Calculated properties

r2SCAN run on hafnium zirconate in P21/c finished: cell volume per atom = 12.7 Å³ per atom